Simulation summary

According to r2SCAN+rVV10, RuI3Cl [#63] has an electron density-of-states effective mass of 1.5 m₀, a N_c at room temperature of 4.7e+19 cm⁻³, a spacing of the two lowest conduction bands in the spin channel of the CBM of 0.00 eV, a valence-band hole effective mass of 1.4 m₀, an effective hole mass for density of states calculations of 2.5 m₀ and an effective DOS N_v (T = 300 K) of 9.9e+19 cm⁻³. At the r2SCAN+rVV10 level, NaIn2PaBr8 (sodium indium protactinium bromide) [#10] shows an electron density-of-states effective mass of 27 m₀, a N_c at room temperature of 3.6e+21 cm⁻³, an energy of the next conduction band above the lowest one of 0.18 eV, a valence-band hole effective mass of 1.4 m₀, an effective hole mass for density of states calculations of 1.3 m₀ and an effective DOS N_v (T = 300 K) of 3.8e+19 cm⁻³. At the r2SCAN+U level, Rb2UBr4F2 [#12] shows an electron density-of-states effective mass of 23 m₀, a N_c at room temperature of 2.7e+21 cm⁻³, a spacing of the two lowest conduction bands in the spin channel of the CBM of 0.00 eV, an E_CBM(opposite spin) − E_CBM of 0.63 eV, a valence-band hole effective mass of 4.6 m₀ and an effective hole mass for density of states calculations of 2.4 m₀. At the r2SCAN level, TlBH4 [Imm2] shows an electron density-of-states effective mass of 2.5 m₀, a N_c at room temperature of 9.7e+19 cm⁻³, an energy of the next conduction band above the lowest one of 0.37 eV, a valence-band hole effective mass of 0.71 m₀, an effective hole mass for density of states calculations of 1.2 m₀ and an effective DOS N_v (T = 300 K) of 3.2e+19 cm⁻³. At the r2SCAN level, CsNaGeF6 [Pbcm] shows an electron density-of-states effective mass of 0.60 m₀, a N_c at room temperature of 1.2e+19 cm⁻³, an energy of the next conduction band above the lowest one of 0.87 eV, a valence-band hole effective mass of 16 m₀, an effective hole mass for density of states calculations of 15 m₀ and an effective DOS N_v (T = 300 K) of 1.5e+21 cm⁻³. At the r2SCAN level, K2Ti2S5 [C2/c] shows an electron density-of-states effective mass of 2.1 m₀, a N_c at room temperature of 7.5e+19 cm⁻³, an energy of the next conduction band above the lowest one of 0.07 eV, a valence-band hole effective mass of 2.9 m₀, an effective hole mass for density of states calculations of 6.3 m₀ and an effective DOS N_v (T = 300 K) of 4e+20 cm⁻³. At the r2SCAN level, Na2NbF6 (sodium niobium fluoride) [#136] shows an electron density-of-states effective mass of 33 m₀, a N_c at room temperature of 4.7e+21 cm⁻³, a spacing of the two lowest conduction bands in the spin channel of the CBM of 0.00 eV, an E_CBM(opposite spin) − E_CBM of 0.51 eV, an effective hole mass for density of states calculations of 31 m₀ and an effective DOS N_v (T = 300 K) of 4.4e+21 cm⁻³. According to r2SCAN+U, Sr2LaUO6 [P21/c] has an electron density-of-states effective mass of 2.5 m₀, a N_c at room temperature of 9.8e+19 cm⁻³, a spacing of the two lowest conduction bands in the spin channel of the CBM of 0.00 eV, an E_CBM(opposite spin) − E_CBM of 0.18 eV, an effective hole mass for density of states calculations of 28 m₀ and an effective DOS N_v (T = 300 K) of 3.6e+21 cm⁻³. At the r2SCAN+rVV10 level, Ba2NpS6 [P42/nmc] shows an electron density-of-states effective mass of 3.6 m₀, a N_c at room temperature of 1.7e+20 cm⁻³, a spacing of the two lowest conduction bands in the spin channel of the CBM of 0.00 eV, an E_CBM(opposite spin) − E_CBM of 0.57 eV, a valence-band hole effective mass of 1.8 m₀ and an effective hole mass for density of states calculations of 1.4 m₀. At the r2SCAN+rVV10 level, FrB3H8 [Cmcm] shows an electron density-of-states effective mass of 1.3 m₀, a N_c at room temperature of 3.7e+19 cm⁻³, an energy of the next conduction band above the lowest one of 0.14 eV, a valence-band hole effective mass of 3.1 m₀, an effective hole mass for density of states calculations of 10 m₀ and an effective DOS N_v (T = 300 K) of 8.5e+20 cm⁻³. According to r2SCAN, VAsO4 [#14] has an electron density-of-states effective mass of 11 m₀, a N_c at room temperature of 9.7e+20 cm⁻³, a spacing of the two lowest conduction bands in the spin channel of the CBM of 0.00 eV, an E_CBM(opposite spin) − E_CBM of 1.05 eV, a valence-band hole effective mass of 8.1 m₀ and an effective hole mass for density of states calculations of 7.5 m₀. At the r2SCAN level, BaSrPuN3 (barium strontium plutonium nitride) [#15] shows an electron density-of-states effective mass of 2.9 m₀, a N_c at room temperature of 1.3e+20 cm⁻³, a spacing of the two lowest conduction bands in the spin channel of the CBM of 0.13 eV, an E_CBM(opposite spin) − E_CBM of 0.67 eV, a valence-band hole effective mass of 3.7 m₀ and an effective hole mass for density of states calculations of 4.1 m₀. According to r2SCAN+rVV10, KHfPS5 [#12] has an electron density-of-states effective mass of 2.5 m₀, a N_c at room temperature of 9.6e+19 cm⁻³, an energy of the next conduction band above the lowest one of 0.30 eV, a valence-band hole effective mass of 3.5 m₀, an effective hole mass for density of states calculations of 5.6 m₀ and an effective DOS N_v (T = 300 K) of 3.3e+20 cm⁻³. According to r2SCAN, LiSiBO4 [I-4] has an electron density-of-states effective mass of 0.57 m₀, a N_c at room temperature of 1.1e+19 cm⁻³, an energy of the next conduction band above the lowest one of 1.50 eV, a valence-band hole effective mass of 3.0 m₀, an effective hole mass for density of states calculations of 7.8 m₀ and an effective DOS N_v (T = 300 K) of 5.5e+20 cm⁻³. At the r2SCAN+rVV10 level, C12H18Au2CuN6 [#4] shows an electron density-of-states effective mass of 19 m₀, a N_c at room temperature of 2e+21 cm⁻³, a spacing of the two lowest conduction bands in the spin channel of the CBM of 1.29 eV, an effective hole mass for density of states calculations of 19 m₀, an effective DOS N_v (T = 300 K) of 2e+21 cm⁻³ and a ΔE to next VB (same spin) of 0.02 eV. According to r2SCAN+rVV10, Tl3Bi2SbTe6 [#12] has an electron density-of-states effective mass of 0.14 m₀, a N_c at room temperature of 1.2e+18 cm⁻³, an energy of the next conduction band above the lowest one of 0.52 eV, a valence-band hole effective mass of 0.14 m₀, an effective hole mass for density of states calculations of 0.14 m₀ and an effective DOS N_v (T = 300 K) of 1.3e+18 cm⁻³. According to r2SCAN, TlSc2IO8 [#65] has an electron density-of-states effective mass of 0.38 m₀, a N_c at room temperature of 5.8e+18 cm⁻³, an energy of the next conduction band above the lowest one of 2.19 eV, a valence-band hole effective mass of 2.2 m₀, an effective hole mass for density of states calculations of 2.2 m₀ and an effective DOS N_v (T = 300 K) of 8e+19 cm⁻³. According to r2SCAN+rVV10, GaS (gallium sulfide) [#187] has an electron density-of-states effective mass of 2.6 m₀, a N_c at room temperature of 1.1e+20 cm⁻³, an energy of the next conduction band above the lowest one of 0.00 eV, a valence-band hole effective mass of 0.53 m₀, an effective hole mass for density of states calculations of 1.1 m₀ and an effective DOS N_v (T = 300 K) of 3e+19 cm⁻³. According to r2SCAN+rVV10, Rb2Er2HfTe6 [C2/m] has an electron density-of-states effective mass of 1.2 m₀, a N_c at room temperature of 3.2e+19 cm⁻³, an energy of the next conduction band above the lowest one of 0.22 eV, a valence-band hole effective mass of 0.44 m₀, an effective hole mass for density of states calculations of 1.0 m₀ and an effective DOS N_v (T = 300 K) of 2.7e+19 cm⁻³. At the r2SCAN level, PbIn2O5 (lead indium oxide) [#63] shows an electron density-of-states effective mass of 0.19 m₀, a N_c at room temperature of 2.1e+18 cm⁻³, an energy of the next conduction band above the lowest one of 1.92 eV, a valence-band hole effective mass of 1.1 m₀, an effective hole mass for density of states calculations of 4.9 m₀ and an effective DOS N_v (T = 300 K) of 2.7e+20 cm⁻³. At the r2SCAN+U level, Na2UPuBr8 (sodium uranium plutonium bromide) [#10] shows an electron density-of-states effective mass of 15 m₀, a N_c at room temperature of 1.4e+21 cm⁻³, a spacing of the two lowest conduction bands in the spin channel of the CBM of 0.15 eV, an E_CBM(opposite spin) − E_CBM of 1.72 eV, an effective hole mass for density of states calculations of 13 m₀ and an effective DOS N_v (T = 300 K) of 1.2e+21 cm⁻³. At the r2SCAN+rVV10 level, C16H17N5O2 [#9] shows an electron density-of-states effective mass of 5.5 m₀, a N_c at room temperature of 3.2e+20 cm⁻³, an energy of the next conduction band above the lowest one of 0.00 eV, a valence-band hole effective mass of 18 m₀, an effective hole mass for density of states calculations of 15 m₀ and an effective DOS N_v (T = 300 K) of 1.5e+21 cm⁻³. According to r2SCAN+rVV10, KLiSn2Cl6 [P1] has an electron density-of-states effective mass of 1.1 m₀, a N_c at room temperature of 2.8e+19 cm⁻³, an energy of the next conduction band above the lowest one of 0.46 eV, a valence-band hole effective mass of 1.7 m₀, an effective hole mass for density of states calculations of 1.6 m₀ and an effective DOS N_v (T = 300 K) of 5.3e+19 cm⁻³. According to r2SCAN, B2SeS2 [I41md] has an electron density-of-states effective mass of 0.56 m₀, a N_c at room temperature of 1.1e+19 cm⁻³, an energy of the next conduction band above the lowest one of 0.27 eV, a valence-band hole effective mass of 0.86 m₀, an effective hole mass for density of states calculations of 1.5 m₀ and an effective DOS N_v (T = 300 K) of 4.7e+19 cm⁻³. At the r2SCAN level, RbBa2Nb3O10 (rubidium barium niobium oxide) [#123] shows an electron density-of-states effective mass of 0.88 m₀, a N_c at room temperature of 2.1e+19 cm⁻³, an energy of the next conduction band above the lowest one of 0.50 eV, a valence-band hole effective mass of 2.1 m₀, an effective hole mass for density of states calculations of 3.9 m₀ and an effective DOS N_v (T = 300 K) of 1.9e+20 cm⁻³. According to r2SCAN, Ca2P2S6 [#14] has an electron density-of-states effective mass of 2.4 m₀, a N_c at room temperature of 9.1e+19 cm⁻³, an energy of the next conduction band above the lowest one of 0.00 eV, a valence-band hole effective mass of 2.4 m₀, an effective hole mass for density of states calculations of 6.1 m₀ and an effective DOS N_v (T = 300 K) of 3.7e+20 cm⁻³. According to r2SCAN, K2DyHoO4 (potassium dysprosium holmium oxide) [#10] has an electron density-of-states effective mass of 1.2 m₀, a N_c at room temperature of 3.2e+19 cm⁻³, an energy of the next conduction band above the lowest one of 0.02 eV, a valence-band hole effective mass of 2.0 m₀, an effective hole mass for density of states calculations of 4.1 m₀ and an effective DOS N_v (T = 300 K) of 2.1e+20 cm⁻³. According to r2SCAN, K3Hg2SbO6 [C2/m] has an electron density-of-states effective mass of 0.54 m₀, a N_c at room temperature of 9.8e+18 cm⁻³, an energy of the next conduction band above the lowest one of 2.57 eV, a valence-band hole effective mass of 2.3 m₀, an effective hole mass for density of states calculations of 3.8 m₀ and an effective DOS N_v (T = 300 K) of 1.8e+20 cm⁻³. According to r2SCAN+rVV10, Rb2GeSe3 [#12] has an electron density-of-states effective mass of 1.1 m₀, a N_c at room temperature of 2.9e+19 cm⁻³, an energy of the next conduction band above the lowest one of 0.74 eV, a valence-band hole effective mass of 2.0 m₀, an effective hole mass for density of states calculations of 2.1 m₀ and an effective DOS N_v (T = 300 K) of 7.5e+19 cm⁻³. At the r2SCAN+rVV10 level, C12H9Cl2N5OZn2 [#15] shows an electron density-of-states effective mass of 8.7 m₀, a N_c at room temperature of 6.4e+20 cm⁻³, an energy of the next conduction band above the lowest one of 0.00 eV, a valence-band hole effective mass of 5.8 m₀, an effective hole mass for density of states calculations of 8.7 m₀ and an effective DOS N_v (T = 300 K) of 6.5e+20 cm⁻³. At the r2SCAN level, K2CaP4O12 [#82] shows an electron density-of-states effective mass of 0.54 m₀, a N_c at room temperature of 1e+19 cm⁻³, an energy of the next conduction band above the lowest one of 1.56 eV, a valence-band hole effective mass of 15 m₀, an effective hole mass for density of states calculations of 13 m₀ and an effective DOS N_v (T = 300 K) of 1.2e+21 cm⁻³. According to r2SCAN+U, Mn2ZrGe4O12 [P4/nbm] has an electron density-of-states effective mass of 0.40 m₀, a N_c at room temperature of 6.4e+18 cm⁻³, a spacing of the two lowest conduction bands in the spin channel of the CBM of 0.45 eV, a valence-band hole effective mass of 13 m₀, an effective hole mass for density of states calculations of 9.6 m₀ and an effective DOS N_v (T = 300 K) of 7.5e+20 cm⁻³.